DFT results

* silicon, Zn–F defect pair ($\mathrm{Zn_{Si}}$–$\mathrm{F_{i}}$), ground-state configuration in each charge state: DFT (r2SCAN) (remark: the spin is unsure; one charge would lose its carrier to a band) transition level above valence band (+1/0) -0.10 eV, pressure coefficient of the transition level's height above the valence band (+1/0) -5 meV/GPa, pressure coefficient of the transition level's depth below the conduction band (+1/0) -12 meV/GPa